compound	space group	system	theory	result
monoclinic SbSeCl	P21/m, no. 11	two-dimensional structure, 3 layers	rVV10	theoretical E_g (direct) 1.130 eV
orthorhombic PdSi	-	Cd_Pd center, 1 in 16	MACE-MPA-0 (machine-learned potential)	energy of substitution 2.31 eV